{"compound": "B₁₂AsP", "space_group": "R3m, #160", "system": "C(B) center (site 1 of 4), 1 of 48 replaced", "method": "MACE-MPA-0+D3(BJ) (machine-learned potential)", "substitution energy [eV]": 1.63}
{"compound": "CsRbAgSbCl₆", "space_group": "F4̄3m, #216", "system": "Zn(Sb) center, 1 of 4 replaced", "method": "r2SCAN", "remark": "doubtful", "substitution energy [eV]": -0.76}
{"compound": "chalcopyrite BeGeP₂", "system": "Al(Be) center, 1 of 8 replaced", "method": "revPBE", "remark": "doubtful: it includes the strain energy of another functional's geometry", "substitution energy [eV]": 0.64}
{"compound": "ordered Ge₁.₅Si₁.₅N₄", "space_group": "C2, #5", "system": "In(Si) center (site 2 of 2), 1 of 6 replaced", "method": "PBE", "remark": "doubtful: it includes the strain energy of another functional's geometry", "substitution energy [eV]": 3.99}